First-principles data

formula & symmetry & functional & lowest ω_opt(Γ) (< 0 if imaginary) [cm^-1] \\
\hline
GaPt₂Ca₂ & Immm & HSE06 & 96.15 \\